compound & space group & method & calculated smallest direct gap from G0W0 with spin-orbit coupling [eV] & calculated direct QP gap minus fundamental QP gap (G_0W_0, SOC included) [eV] \\
\hline
Na$_2$PdTe & P$\bar{3}$m1, No. 164 & G0W0@r2SCAN (with r2SCAN's spin-orbit coupling added) & 1.22 & 0.42 \\
Cl$_6$NaTl$_2$Y & R$\bar{3}$, No. 148 & G0W0@r2SCAN (with r2SCAN's spin-orbit coupling added) & 6.43 & 0.00 \\
SrCdHf2O6 & Pmn21 & G0W0@r2SCAN (with r2SCAN's spin-orbit coupling added) & 4.93 & 0.00 \\
LuTeF7 & P4212 & G0W0@r2SCAN (with r2SCAN's spin-orbit coupling added) & 8.66 & 0.17 \\